Computed values

Crystal; System; Method; Remark; Result
amorphous indium gallium zinc oxide with an atomic ratio of In:Ga:Zn = 1:2:1; "Ga atom (bonded to 4 O; 2.97 Å from the defect) at an O vacancy (charge 0; the missing O was bonded to 2 Ga and 1 Zn; nearest metals Ga at 1.6 Å, Ga at 1.9 Å, Zn at 2.6 Å, Ga at 3.0 Å and Ga at 3.1 Å)"; r2SCAN; "such values missed their lab check; a learned potential made the glass; the sign means little, as η is near 1"; "quadrupole coupling C_Q of ⁷¹Ga -9.3 MHz; field-gradient asymmetry η 0.97"
a-GaZnO (Ga:Zn = 1:2); "Ga atom (bonded to 4 O; 3.85 Å from the defect) at interstitial H (charge -1; as H on metal; nearest metals Zn at 1.6 Å, Ga at 2.9 Å, Zn at 3.0 Å, Zn at 3.2 Å and Ga at 3.4 Å)"; HSE06 on r²SCAN geometries; "such values missed their lab check; a learned potential made the glass; usually not the lowest form at this charge"; quadrupole coupling C_Q of ⁷¹Ga -19.0 MHz